Simulation summary

MACE-MPA-0+D3(BJ) (machine-learned potential) gives thortveitite-type Sc2Ge2O7 (biaxially strained by +0.75% in the (100) plane) a volume of 12.7 Å³/atom.